Calculated properties

crystal; symmetry; system; functional; result
hexagonal Nb3S4; No. 176; substitutional Li impurity at the Nb site (Li_{Nb}), site fraction 1/12; OFR2; density of states within about 0.4 eV of the Fermi level 0.403 states/eV per atom
hexagonal dinickel germanide (Ni2Ge); No. 194; substitutional As impurity at the Ni site (As_{Ni}) (11-fold site), site fraction 1/24; MS-PBEl; density of states within about 0.4 eV of the Fermi level 0.516 states/eV per atom
triclinic ScZr4N; No. 2; -; HSE06; density of states within about 0.4 eV of the Fermi level 0.644 states/eV per atom
triclinic MgSc3N; No. 1; substitutional S impurity at the N site (S_{N}) (site 2 of 2), site fraction 1/6; HSE06; density of states within about 0.4 eV of the Fermi level 0.581 states/eV per atom
tetragonal NiAl5; No. 140; neutral missing Ni atom (v_{Ni}), periodic cell with 48 atoms; PBEsol; density of states within about 0.4 eV of the Fermi level 0.313 states/eV per atom
orthorhombic TaMoCo5Al; No. 38; neutral Co antisite on the Mo site (Co_{Mo}), periodic cell with 32 atoms; PBEsol; "density of states within about 0.4 eV of the Fermi level 0.916 states/eV per atom; spin polarisation near the Fermi level -10.96 %; net spin moment of the cell 4.219 μB; largest spin moment on one atom 1.583 μB"
cubic Sc2Ir6B; No. 225; substitutional Nb impurity at the Sc site (Nb_{Sc}), site fraction 1/8; N12; density of states within about 0.4 eV of the Fermi level 0.434 states/eV per atom
tetragonal Ti5Si4; No. 92; substitutional Ga impurity at the Si site (Ga_{Si}) (site 2 of 2), site fraction 1/16; HSE06; density of states within about 0.4 eV of the Fermi level 0.455 states/eV per atom
V5Mo3; P4/mmm; W substituting for Mo (site 2 of 2), 1 in 12; PBEsol; density of states within about 0.4 eV of the Fermi level 1.077 states/eV per atom
tetragonal ZrRuAu2; No. 123; neutral N interstitial (N_{i}), periodic cell with 32 atoms; PBEsol; density of states within about 0.4 eV of the Fermi level 0.320 states/eV per atom
tetragonal ZrTa2Si2; No. 127; -; PBEsol; density of states within about 0.4 eV of the Fermi level 0.341 states/eV per atom
cubic Mg7Sc; No. 225; substitutional Y impurity at the Sc site (Y_{Sc}), site fraction 1/8; PBEsol; density of states within about 0.4 eV of the Fermi level 0.743 states/eV per atom